Simulation summary

Crystal, Space group, System, Theory, γ_surf [J/m2]
CaMgAl3(112) slab, "I-4m2, No. 119", -, r2SCAN, 0.89
TiCo2B4, Immm, "(001) surface, no spin", r2SCAN, 2.89
GaNb(PO4)2(SO4), "Cc, No. 9", (31-1) facet, r2SCAN, 1.02
BiMoO4(102) slab, "Cmcm, No. 63", -, r2SCAN, 0.81
Y3CuSn2(001) slab, "Pnma, No. 62", -, r2SCAN+rVV10, 1.35
ordered Hf1.5Ti0.5N(113) slab, "Amm2, No. 38", -, r2SCAN, 2.44
ordered Hg0.5Zn0.5S(103) slab, "I-42d, No. 122", -, r2SCAN, 0.49
Hf6C(10-10) slab, "P-31m, No. 162", -, r2SCAN, 1.82
CeRuRh(013) slab, "Imma, No. 74", -, r2SCAN, 1.50
KNd2CuS4(131) slab, "Cmcm, No. 63", -, r2SCAN+rVV10, 0.72
RuCuBe2, P4/mmm, (311) surface, r2SCAN, 2.82
CsSnSe3, P-1, (11-1) surface, r2SCAN+rVV10, 0.25
Zn2Sn2As3P(30-1) slab, "C2, No. 5", -, r2SCAN, 0.73
SmAgAs2(211) slab, "Pnma, No. 62", -, r2SCAN, 0.98
CaIrIn2(041) slab, "Cmcm, No. 63", -, r2SCAN, 1.00
YAg16In15Se16S16(10-1) slab, "C2, No. 5", -, r2SCAN, 0.57
Sr4SnO6(10-11) slab, "R-3c, No. 167", -, r2SCAN, 1.08
Ti6ON2(211) slab, "P4_2/mnm, No. 136", -, r2SCAN+rVV10, 2.79
La8Ti8Sb7PO48, P312, (0001) surface, r2SCAN, 1.27
AgGaSeS, Cc, (110) surface, r2SCAN+rVV10, 0.53
YPt2B, P6222, (21-30) surface, r2SCAN, 1.83
Cs2Si2Se5(100) slab, "C2/c, No. 15", -, r2SCAN+rVV10, 0.18
ScSb15Br48(11-1) slab, "Cm, No. 8", -, r2SCAN+rVV10, 0.19
GdB2O4F(101) slab, "P2_1/c, No. 14", -, r2SCAN, 0.90